Q: What does r²SCAN ΔSCF on r²SCAN+rVV10 geometries give for a surface O atom (bonded to H and Si, and to Hf of the adsorbate; level with the adsorbate-free surface's top heavy atom) beside the adsorbed product of the step O-HfCl3* + MeOH → O-HfCl2(OMe)* + HCl (earlier: HfCl4 binds at O-H and loses Cl as HCl) on (101) face of alpha-cristobalite SiO₂ carrying 4.9 hydroxyls per square nanometre as single silanols (areal coverage of 0.61 per square nanometer) (remark: its lab check passed, but had no case like this; the product may have lower forms)?
A: The O 1s BE (vs. E_vac of the adsorbate-free surface, one-point calibration to experiment) is 539.38 eV, the O 1s BE shift from the substrate signal is 1.41 eV, the ΔBE_initial(O 1s) vs. substrate peak is 1.24 eV and the final-state contribution to the O 1s core-level shift relative to the substrate peak is 0.17 eV.